Computed values

When a 3-atom Bi cluster on the bare TaC(100) surface (lowest flat-lying form) is calculated with r²SCAN+rVV10, the r_min(Bi-Bi) within the cluster is 2.94 Å, the nearest-neighbour distance to surface Ta is 3.05 Å, the Bader charge transfer from the cluster to the support (positive when the cluster loses electrons) is -0.43 e, the sum of the Hirshfeld spin moments of the cluster atoms is 0.0 Bohr magnetons and the cluster adhesion energy referenced to the unrelaxed gas-phase cluster in its supported shape (positive means bound) is 3.80 eV.